First-principles data

Compound, Space group, Case, Functional, Remark, Result
SiCl2F2* on Si-terminated HfSi(210) (cell axes b < c < a), -, -, rev-vdW-DF2, -, "zero-point energy change on adsorption (ΔZPE) 0.02 eV; net QTAIM charge on the adsorbate -0.10 e; ΔWF on adsorption, 1.07 nm² per adsorbate -0.20 eV; highest adsorbate normal-mode frequency (harmonic approximation) 949 cm-1"
YCoGe2, Cmcm, -, LAK, not checked against measurements, Fermi surface area (both spin channels included) 22.4 Å⁻²; mean Fermi velocity v_F 6.05 ×10⁵ m/s; N(E_F) 0.411 states/(eV atom)
"bilayer GaS, parallel, AbbA/AbbA stacking", -, "at +2% biaxial strain, sites lettered from the bottom, anions in capitals", HSE06-D3(BJ) on r²SCAN+rVV10 geometries, "not checked against measurements; sensitive to the layer spacing, which this method didn't relax", E − E(AbbA BccB) 96.08 meV per unit cell
α-cristobalite SiO2(101) with 4.9 single silanols per nm², -, "reaction O-Zr(NEtMe)(OH)2* + H2O → O-Zr(OH)3* + HNEtMe (co-reactant's ligand exchange; following O-H* + Zr(NEtMe)4 → O-Zr(NEtMe)3* + HNEtMe and then O-Zr(NEtMe)3* + H2O → O-Zr(NEtMe)2(OH)* + HNEtMe and then O-Zr(NEtMe)2(OH)* + H2O → O-Zr(NEtMe)(OH)2* + HNEtMe; the grafted Zr is bonded to one O and one OH of the surface), 1.63 nm² cell", transition-state theory on r²SCAN+rVV10, this method missed its lab check on barriers, log10 of the rate constant (s⁻¹) for reaction from the adsorbed state at 100 °C 10.7; log10 of the rate constant (s⁻¹) for reaction from the adsorbed state at 200 °C 10.9; log10 of the rate constant (s⁻¹) for reaction from the adsorbed state at 300 °C 11.1; log10 of the rate constant (s⁻¹) for reaction from the adsorbed state at 400 °C 11.2
chlorine interstitial (Cl_i) in a-In-Ga-Zn-O with In:Ga:Zn = 3:2:1, -, "at a site where it rests at charge -1 as a chloride ion, with Cl bonded to In at 2.60 Å, In at 2.69 Å, Fermi level at the conduction band minimum, against ½Cl2", DD-PBE0, a learned potential made the glass; not checked against measurements; one site in one model; includes a lasting rearrangement of the glass, formation energy in charge state -1 -1.39 eV
InP (indium phosphide), F-43m, "N_P at the P core of the 30° Shockley partial dislocation, Burgers vector 1/6⟨112⟩, line along ⟨110⟩, glide plane (111), core structure: glide set, with its core atoms paired along the line, one defect per 16.7 Å of line", r²SCAN, this method missed its lab check in Si, "defect–dislocation binding energy at E_F = E_V + 0.49 eV, positive for attraction 0.49 eV; defect–dislocation binding energy at E_F = E_V + 0.99 eV, positive for attraction 0.49 eV"
a-GeSe2, -, "reaction Se-Se + CH3OH → Se-OCH3 + H-Se of one molecule with one Se-Se bond, at one 2.31 Å bond picked for a low product, with the attacked Se bonded to 1 Se and 1 Ge, and the leaving Se to 1 Se and 1 Ge at an angle of 108° to the bond, at the transition state", r²SCAN+rVV10, a learned potential made the glass; the highest of 2 saddles, magnitude of the imaginary frequency with all other glass atoms fixed 97 cm-1; distance of the leaving Se from the Se under attack 2.72 Å; distance between the attacked Se and the O of the molecule 1.89 Å; distance d(O–H) between the molecule's O and the H being transferred 2.23 Å; interatomic distance between the departing Se and the migrating H 1.50 Å
a Ga dangling bond (backed by three As) near the interface of Al2O3 on In0.5Ga0.5As(110), -, "0.8 Å into the In0.5Ga0.5As from interface 2, the lower (110) face of In0.5Ga0.5As against Al2O3, total charge 0, reaction: Ga• + HF → Ga-F + H", HSE, one path at one site in one model; not checked against measurements, "ΔE(∞), reactants and products each at infinite separation 0.69 eV"
a-In-Zn-O (cation ratio In:Zn = 1:2), -, "Zn atom (bonded to 4 O; 2.53 Å from the defect) at interstitial H (charge -1; as a hydroxyl; nearest metals In at 2.4 Å, Zn at 2.5 Å, Zn at 2.5 Å, In at 2.6 Å and Zn at 3.4 Å)", LAK on r²SCAN geometries, "such values missed their lab check; a learned potential made the glass; it may ionize in a larger cell; metals trap two of the electrons, and in HSE06 such forms are almost never as stable as charge +1", C_Q(⁶⁷Zn) 21.5 MHz
Cu2Al3, P-3m1, "freestanding 0.78-nm-thick (10-10)-oriented thin film, 7 atomic layers, both faces Al-terminated", r²SCAN, this method missed its lab check on elements' work functions, electron work function 4.43 eV
Al3Zr (zirconium trialuminide), I4/mmm, "freestanding 3.66-nm-thick (001)-oriented thin film, D023 structure, 25 atomic layers, both faces Al-terminated and cut 2.14 Å above the next Al/Zr layer", r²SCAN, this method missed its lab check on elements' work functions, electron work function 4.20 eV
gas-phase reaction [La(OMe)3]2 → 2 La(OMe)3, -, -, a collision-limit estimate on CCSD(T)//PBE0-D3(BJ), not checked against measurements, log10 of the upper limit to the high-pressure-limit rate constant (s⁻¹) at 300 °C -1.2; log10 of the upper limit to the high-pressure-limit rate constant (s⁻¹) at 400 °C 1.8
amorphous 3:1:1 indium-gallium-zinc oxide, -, "O atom (bonded to 3 In and 1 Zn; 3.58 Å from the defect) at an O vacancy (charge 0; the missing O was bonded to 2 In and 2 Zn; nearest metals Zn at 1.6 Å, Zn at 1.8 Å, In at 1.8 Å, In at 2.5 Å and Zn at 3.7 Å)", LAK on r²SCAN geometries, such values missed their lab check; a learned potential made the glass, ¹⁷O quadrupolar coupling constant C_Q -1.62 MHz
reaction Hdmap* → dmap* + H* on Al-terminated Ni2Al3(10-11), -, "Hdmap: 1-dimethylamino-2-propanol, dmap: 1-dimethylamino-2-propoxide", harmonic transition-state theory on rev-vdW-DF2, this method missed its lab check on barriers, "log10 of the forward rate coefficient in s⁻¹ at 200 °C 12.2; log10 of the forward rate coefficient in s⁻¹ at 300 °C 12.3; log10 of the forward rate coefficient in s⁻¹ at 400 °C 12.4; log10 of the reverse rate coefficient in s⁻¹ per surface site at 300 °C, for unit coverages of the reacting species -3.5; log10 of the reaction probability per incident gas molecule at 300 °C 0.0"
protolytic elimination of HCl from WOCl4 + CH3SH to form WO(CH3S)Cl3 in the gas phase, -, -, transition-state theory with Eckart tunneling on CCSD(T)//ωB97X-D3(BJ), "the same calculation in ωB97M-V missed its lab check on rates; its basis overbinds saddles with such heavy atoms, so the barrier is probably too low", "log10 rate constant (cm3 molecule-1 s-1, 100 °C, high-P limit) -17.0; log10 rate constant (cm3 molecule-1 s-1, 200 °C, high-P limit) -16.4; log10 rate constant (cm3 molecule-1 s-1, 300 °C, high-P limit) -16.0; log10 rate constant (cm3 molecule-1 s-1, 400 °C, high-P limit) -15.7"
"(001) facet of monoclinic-phase ZrO2, fluorinated to 7.5 bridging F per nm²", -, "surface Zr atom (bonded to 4 O and 2 F, and to Cl of the adsorbate; 0.9 Å below the adsorbate-free surface's top heavy atom) beside reacted SiMe3Cl (split into C3H9Si (on O) and Cl (on Zr)), coverage 0.93 per nm²", HSE06 ΔSCF on r²SCAN+rVV10 geometries, "its lab check passed, but had no case like this; other products may be lower; less sure for a transition metal in a compound", ΔBE(Zr 3d5/2) vs. the substrate peak 0.49 eV
gas-phase dissociative ionization Sb(tBu)Cl2 + e⁻ → SbCl2⁺ + tBu + 2 e⁻, -, -, CCSD(T)//ωB97X-D3(BJ), not checked against measurements, 0 K thermochemical limit for the reaction 10.60 eV
hafnon (hafnium silicate), -, "Cu replacing Hf, charge -1, spin 1, about C2v symmetry, nucleus: O with 1 Si at 1.63 Å, 1 Cu at 2.00 Å and 1 Hf at 2.14 Å, 2.0 Å from the atom with the most spin, mean of 2 alike", HSE, -, atomic p spin population ρ_p (PAW sphere) 0.205 electrons
near-interface Si vacancy at pseudomorphic Ge on Si(001), -, "4.8 Å into the Si from interface 1, at a site bonded to 4 Si", HSE, one site in one model; one charge is only metastable; this method missed its lab check; includes rebonding, "vertical transition level relative to the Ge valence band maximum, q = -1 → -2 0.26 eV; lattice relaxation energy following the vertical -1 → -2 transition 0.37 eV; vertical transition level relative to the Ge valence band maximum, q = -2 → -1 -0.27 eV; lattice relaxation energy following the vertical -2 → -1 transition 0.17 eV; 1D configuration coordinate offset ΔQ, charge states -1/-2 7.0 amu^½ Å"
a-In-Zn-O (cation ratio In:Zn = 1:5), -, "Zn atom (neighbours O at 1.91, 1.94 and 1.96 Å; H at 1.67 Å; nearest metal Zn at 2.76 Å; 1.67 Å from the defect) at interstitial H (charge -1; as H on metal; nearest metals Zn at 1.7 Å, Zn at 1.7 Å, Zn at 1.9 Å, Zn at 3.1 Å and Zn at 3.2 Å)", r²SCAN, "not checked against measurements; a learned potential made the glass; usually not the lowest form at this charge; without the cell's charged background, about 0.2 eV higher per unit of positive charge; with the core hole its sign may differ", initial-state Zn 1s core-level binding energy shift relative to the Zn average in the defect-free film 0.88 eV; initial-state Zn 1s core-level shift (CLS) from the same atom's binding energy in the pristine structure 0.81 eV
c-boron nitride, -, "interstitial Mo, neutral", HSE06 (partly with r²SCAN force constants) + T-matrix and Boltzmann transport, "the same calculation in r2SCAN missed its lab check; from a small supercell, whose images affect the defect strongly", defect concentration for a 10% reduction in lattice thermal conductivity at 300 K 1e+18 per cm³; defect concentration for a 50% reduction in lattice thermal conductivity at 300 K 1.5e+19 per cm³
TiN(001)/amorphous Ta2O5/TiN(001) with an excess of 5.2 O atoms nm⁻², -, N atom (bonded to 4 Ti at 2.08 to 2.17 Å and 1 Al at 2.09 Å; bonded to the added Al; in the electrode's outer plane) at Al on Ti's site (0.3 Å outside the electrode's outer plane) in a stack, PBEsol ΔSCF on r²SCAN geometries, atoms' shifts narrowly missed their lab check; one small model of the interface, "N 1s XPS peak position in binding energy (E_F = 0, calibrated to one measured peak) 396.49 eV; N 1s core-level shift relative to the mean binding energy inside the defect-free electrode -0.99 eV; N 1s initial-state shift with respect to the average binding energy in the electrode interior of the defect-free stack -0.93 eV; N 1s CLS, final-state part (ref. electrode interior mean, no defect) -0.06 eV"
Co at the coincidence interface of Mo(110) with Ru(0001), -, "most stable site, one solute atom per 1.05 nm², matched at 15:16 surface cells, rotated by 24.7°, Ru strained by 3% and 0.9%", r²SCAN, "an idealized interface, with no sites tried inside the Ru", solute-to-nearest-Ru distance for the Co solute 2.46 Å; solute-to-nearest-Mo distance for the Co solute 2.57 Å; QTAIM charge of the Co solute -0.26 e; Hirshfeld-partitioned magnetic moment of solute Co 1.73 μ_B; atomic volume of the Co solute (Voronoi) 15.1 Å3
AlAs (aluminum arsenide), -, "Br interstitial migration, path: the lowest for long-range travel, charge +1", r²SCAN, not checked against measurements, "E_m(ΔV/V_0 = -1.5%, hydrostatic strain) 1.277 eV; E_m(ΔV/V_0 = +1.5%, hydrostatic strain) 1.211 eV; lowest migration barrier over all orientations under -2% biaxial strain in the (001) plane 1.135 eV; lowest migration barrier over all orientations under +2% biaxial strain in the (001) plane 1.132 eV; activation energy for migration in the most favorable orientation, uniaxially stressed along [110] to -1% strain 1.278 eV; activation energy for migration in the most favorable orientation, uniaxially stressed along [110] to +1% strain 1.267 eV"
Mn occupying Ru sites at the coincidence-lattice interface of RuAl(110) against Si-terminated SiC(111) of the 3C polytype, -, "substituting for Ru 3.4 Å from the interface plane, one solute atom per 1.64 nm², matched at 13:20 surface cells, rotated by 16.1°, SiC strained by 0.8% and -1.3%", r²SCAN, "not checked against measurements; an idealized interface, with no sites tried inside the SiC", segregation energy from substitutional solution in the RuAl bulk (negative when the solute is bound) -0.05 eV
"bare Rh(100) following nitrogen adsorption, 13.9 × 10¹⁴ cm⁻² N added", -, 1.15 nm² cell, RPBE//r²SCAN+rVV10, "a rebuilt layer, which a real surface needn't reach; r2SCAN+rVV10 missed its lab check on level shifts; r2SCAN+rVV10's magnetism here may be an artefact", φ 5.20 eV; change in work function from the unmodified surface 0.28 eV
reaction Ir(MeCp)(cod)* + O* → Ir(cyclo[CCH2CH2CHCHCH2CH2CH])(MeCp)* + OH* on Ir(111) precovered with 7.4 O per nm², -, "1.61 nm² cell, cod: 1,5-cyclooctadiene", RPBE//rev-vdW-DF2, "includes a transfer of charge that depends on the cell, and is probably overstated", ΔE‡ from the separately adsorbed reactants 1.18 eV
near-interface oxygen vacancy in a-HfO2/a-InGaZnO4, -, 1.1 Å into the amorphous HfO2 from interface 1, HISS, one site in one model; one charge is only metastable; the defect moves or rebonds away from this site; a lower state of another sort isn't counted; a lower structure may be missing; the same calculation in HSE06 missed its lab check, thermodynamic charge-state transition energy (+2/+1) measured from the valence band top of amorphous InGaZnO4 7.17 eV; thermodynamic charge-state transition energy (+2/0) measured from the valence band top of amorphous InGaZnO4 5.96 eV
ordered AlSb0.5As0.5, P-4m2, "Te replacing As, an ordered alloy", HSE, a further charge may be stable; this method missed its lab check, highest stable charge state 1 e; lower end of the stable charge-state range 0.00 e
"hydroxylated α-Al2O3(0001), with 15.3 bridging OH per nm²", -, "band of the Hf-O stretch of O bonded to two Al and Hf (mixed with the Al-O stretch of O bonded to two Al and Hf; one mode per cell) at the reacting site after the step O-HfCl3* + H2O → O-HfCl2(OH)* + HCl (earlier: HfCl4 binds at O-H and loses Cl as HCl), 1.4 nm² cell", GGA-PBEsol, not checked against measurements; the product may have lower forms, out-of-plane IR intensity per cell 100 km/mol
the gas-phase reaction Sn(OAc)2 → Sn(OAc) + OAc, -, -, a collision-limit estimate on ωB97M(2)//PBE0-D3(BJ), not checked against measurements, log10 of the upper limit to the high-pressure-limit rate constant (s⁻¹) at 200 °C -26.5; log10 of the upper limit to the high-pressure-limit rate constant (s⁻¹) at 300 °C -18.6; log10 of the upper limit to the high-pressure-limit rate constant (s⁻¹) at 400 °C -13.0
a shorted capacitor of wurtzite AlN (0001) between Pt(111) electrodes, -, "8 cation planes thick, fcc Pt strained to fit the film, single domain, with 1/3 F added for each outermost cation at its top interface, polarized away from the top interface", HSE06 band edges on the r²SCAN+rVV10 line-up, this method missed its lab check; an interface reacted, electron injection barrier at the electrode from which the polarization points away 3.15 eV; φ_Bn at the interface where P points from the film into the electrode 3.62 eV; depth of the valence-band maximum below the electrode Fermi level (P away from the interface) 2.54 eV; hole Schottky barrier height with polarization pointing toward the interface 2.06 eV